EuPdP in P6_3/mmc / r2SCAN meta-GGA / occupied P 3p band center relative to the Fermi level -2.99 eV
CuGe2Te4 in P-42m / r²SCAN+rVV10 / occupied Te 5s band center relative to the Fermi level -11.89 eV / 5p orbital population per Te atom (occupied states) 4.2 / occupied Te 5p band center relative to the Fermi level -3.47 eV
ThCo2SiC in Cmcm / r2SCAN meta-GGA / occupied Si 3p band center relative to the Fermi level -3.65 eV / 2p orbital population per C atom (occupied states) 3.1 / occupied C 2p band center relative to the Fermi level -3.98 eV
PtSnTe4 in P2/m / r²SCAN+rVV10 / occupied Te 5s band center relative to the Fermi level -11.55 eV / 5p orbital population per Te atom (occupied states) 4.2 / occupied Te 5p band center relative to the Fermi level -3.21 eV
CuMn4AlSe8 in F-43m / r2SCAN meta-GGA / occupied Se 4p band center relative to the Fermi level -3.35 eV
BaYPdSe3 in Pnma / r²SCAN+rVV10 / occupied Se 4p band center relative to the Fermi level -2.78 eV
U3ScSb5 in P63/mcm / r²SCAN+rVV10 / occupied Sb 5s band center relative to the Fermi level -9.54 eV / 5p orbital population per Sb atom (occupied states) 3.4 / occupied Sb 5p band center relative to the Fermi level -2.85 eV
Ca2Ni4SnAs3 in P-4m2 / r2SCAN meta-GGA / occupied As 4s band center relative to the Fermi level -11.80 eV / 4p orbital population per As atom (occupied states) 4.1 / occupied As 4p band center relative to the Fermi level -4.08 eV
CeTe2 in P4/nmm / r²SCAN+rVV10 / occupied Te 5p band center relative to the Fermi level -3.06 eV
LaZnBi2 in P4/nmm / r²SCAN+rVV10 / occupied Bi 6s band center relative to the Fermi level -11.37 eV / 6p orbital population per Bi atom (occupied states) 3.6 / occupied Bi 6p band center relative to the Fermi level -3.01 eV
La2Fe2Si2C in C2/m / r2SCAN meta-GGA / occupied Si 3p band center relative to the Fermi level -2.67 eV / 2p orbital population per C atom (occupied states) 3.2 / occupied C 2p band center relative to the Fermi level -3.40 eV
Y4GeSb2As in P2/m / r²SCAN+rVV10 / occupied As 4p band center relative to the Fermi level -2.08 eV
Ba2SiAs3 in Cmce / r²SCAN+rVV10 / occupied As 4p band center relative to the Fermi level -1.63 eV
Mn2GaSe4 in Fd-3m / r2SCAN meta-GGA / occupied Se 4p band center relative to the Fermi level -3.26 eV
Cu2GaSeS2 in Cc / r2SCAN meta-GGA / occupied Se 4p band center relative to the Fermi level -3.36 eV / 3p orbital population per S atom (occupied states) 4.8 / occupied S 3p band center relative to the Fermi level -3.75 eV
Y6As2TeS3 in C2/m / r2SCAN meta-GGA / occupied Te 5s band center relative to the Fermi level -12.85 eV / 5p orbital population per Te atom (occupied states) 4.5 / occupied Te 5p band center relative to the Fermi level -4.40 eV / 3p orbital population per S atom (occupied states) 4.7 / occupied S 3p band center relative to the Fermi level -5.45 eV
BaLa5Te8 in I-4 / r²SCAN+rVV10 / occupied Te 5s band center relative to the Fermi level -12.07 eV / 5p orbital population per Te atom (occupied states) 4.6 / occupied Te 5p band center relative to the Fermi level -3.74 eV
HfCrAs2 in P-3m1 / r2SCAN meta-GGA / occupied As 4p band center relative to the Fermi level -3.53 eV
La2Co2Si2C in C2/m / r2SCAN meta-GGA / occupied Si 3p band center relative to the Fermi level -2.90 eV / 2p orbital population per C atom (occupied states) 3.1 / occupied C 2p band center relative to the Fermi level -3.90 eV
La5GeS4 in I4/m / r²SCAN+rVV10 / occupied Ge 4p band center relative to the Fermi level -1.63 eV / 3p orbital population per S atom (occupied states) 4.5 / occupied S 3p band center relative to the Fermi level -4.47 eV
Y8SiBi3Te4 in R-3m / r²SCAN+rVV10 / occupied Bi 6p band center relative to the Fermi level -2.85 eV / 5s orbital population per Te atom (occupied states) 1.6 / occupied Te 5s band center relative to the Fermi level -12.60 eV / 5p orbital population per Te atom (occupied states) 4.6 / occupied Te 5p band center relative to the Fermi level -4.27 eV
In2Bi in Immm / r²SCAN+rVV10 / occupied Bi 6p band center relative to the Fermi level -2.59 eV
Th6As2P3S in C2/m / r²SCAN+rVV10 / occupied As 4p band center relative to the Fermi level -3.10 eV / 3p orbital population per P atom (occupied states) 3.6 / occupied P 3p band center relative to the Fermi level -3.35 eV / 3p orbital population per S atom (occupied states) 4.4 / occupied S 3p band center relative to the Fermi level -5.09 eV
Sr2CaIn2Bi4 in C2/m / r²SCAN+rVV10 / occupied Bi 6p band center relative to the Fermi level -2.67 eV
FrYbCdTe3 in Cmcm / r²SCAN+rVV10 / occupied Te 5s band center relative to the Fermi level -10.34 eV / 5p orbital population per Te atom (occupied states) 4.8 / occupied Te 5p band center relative to the Fermi level -1.61 eV
Y4Sb2PTe in P2/m / r²SCAN+rVV10 / occupied P 3p band center relative to the Fermi level -3.11 eV / 5s orbital population per Te atom (occupied states) 1.6 / occupied Te 5s band center relative to the Fermi level -12.72 eV / 5p orbital population per Te atom (occupied states) 4.5 / occupied Te 5p band center relative to the Fermi level -4.38 eV
La2ZnAs4 in I-4m2 / r2SCAN meta-GGA / occupied As 4s band center relative to the Fermi level -10.17 eV / 4p orbital population per As atom (occupied states) 3.7 / occupied As 4p band center relative to the Fermi level -2.14 eV
Sc2CSb in P6_3/mmc / r2SCAN meta-GGA / occupied Sb 5p band center relative to the Fermi level -3.15 eV
La6As3TeS2 in C2/m / r²SCAN+rVV10 / occupied As 4p band center relative to the Fermi level -2.57 eV / 5s orbital population per Te atom (occupied states) 1.5 / occupied Te 5s band center relative to the Fermi level -12.08 eV / 5p orbital population per Te atom (occupied states) 4.3 / occupied Te 5p band center relative to the Fermi level -3.84 eV / 3p orbital population per S atom (occupied states) 4.6
BaSn6Te8 in P-3 / r²SCAN+rVV10 / occupied Te 5s band center relative to the Fermi level -11.17 eV / 5p orbital population per Te atom (occupied states) 4.4 / occupied Te 5p band center relative to the Fermi level -2.53 eV
BaLa4Se6 in Cmcm / r²SCAN+rVV10 / occupied Se 4p band center relative to the Fermi level -3.69 eV
Cs3GaTe4 in Imm2 / r²SCAN+rVV10 / occupied Te 5s band center relative to the Fermi level -10.16 eV / 5p orbital population per Te atom (occupied states) 4.7 / occupied Te 5p band center relative to the Fermi level -1.38 eV